Computed values

With r²SCAN with HSE06 band edges, we obtain for an Au substitutional on Mg in MgZnO2 (Pmc21) (ordered phase of the alloy, optimal growth conditions for incorporation, chemical potentials of 0 eV (Au) and -4.85 eV (Mg) relative to their elemental references) (remark: the host itself is unstable; the chemical potentials are unsure; the defect may not keep this charge in a larger cell; an unsure finite-size correction; not checked against measurements) a formation energy with Fermi level at valence band top (charge +3) of 1.41 eV. With r²SCAN with HSE06 band edges, we obtain for interstitial Zn in luzonite Ga3AlAs4 (P-43m) (an ordered alloy, in the growth that favours it most, with chemical potentials relative to the elements of 0 eV for Zn) (remark: a lower state may be missing; not checked against measurements) a formation energy with Fermi level at valence band top (charge +2) of 0.77 eV and a formation energy with Fermi level at valence band top (charge +1) of 1.69 eV. With r²SCAN with HSE06 band edges, we obtain for Pt on Si's site in HfSiO4 (I41/amd) (in the growth that favours it most, with chemical potentials relative to the elements of 0 eV for Pt and -7.1 eV for Si) (remark: an unsure finite-size correction; not checked against measurements) a formation energy with Fermi level at valence band top (charge -4) of 21.59 eV. Calculations on a Br substitutional on N in wurtzite indium nitride (μ_Br − μ_Br(elemental) = -1.53 eV, μ_N − μ_N(elemental) = -0.2 eV) with r²SCAN with HSE06 band edges (remark: an unsure finite-size correction; not converged with the cell's size; not checked against measurements) yield a formation energy with Fermi level at valence band top (charge +2) of -0.76 eV and a formation energy with Fermi level in mid gap of -0.08 eV. With r²SCAN with HSE06 band edges + a polaron self-interaction correction, we obtain for an In substitutional on Sn in inverse spinel zinc orthostannate (P4122) (growth conditions chosen to minimise the dopant's formation energy, chemical potentials of -2.98 eV (In) and -3.41 eV (Sn) referenced to the elements) (remark: not checked against measurements) a formation energy with Fermi level at valence band top (charge 0) of 1.91 eV. Calculations on a Mn substitutional on In in InAl7N8 (Cm) (ordered alloy phase, chemical potential of manganese set to -1.12 eV and of indium to 0 eV, measured from their elemental values) with r²SCAN with HSE06 band edges (remark: not checked against measurements) yield a formation energy with Fermi level at valence band top (charge +2) of -2.41 eV, a formation energy with Fermi level at valence band top (charge +1) of -1.19 eV, a formation energy with Fermi level at valence band top (charge 0) of 0.65 eV, a formation energy with Fermi level at valence band top (charge -1) of 3.25 eV and a formation energy with Fermi level in mid gap of 0.65 eV. With r²SCAN with HSE06 band edges, we obtain for the Mn interstitial in magnesium aluminate spinel (Fd-3m) (under the most favourable growth conditions for the dopant, Δμ_Mn = 0 eV relative to the elemental phase) (remark: a lower state may be missing; an unsure finite-size correction; not checked against measurements) a formation energy with Fermi level at valence band top (charge +4) of -7.33 eV and a formation energy with Fermi level at valence band top (charge +3) of -5.94 eV. Calculations on a Pd substitutional on Mg in MgZn3Se4 (P-43m) (ordered phase of the alloy, optimal growth conditions for incorporation, chemical potentials of -0.17 eV (Pd) and -2.34 eV (Mg) relative to their elemental references) with r²SCAN with HSE06 band edges (remark: an unsure finite-size correction; not checked against measurements) yield a formation energy with Fermi level at valence band top (charge +3) of 1.48 eV.